First-principles data

DFT (r2SCAN) run on perovskite calcium hafnate, temperature: 1900, phases: crystal finished: volume of the crystal at 1900 K from ab initio molecular dynamics = 13.58 Å³ per atom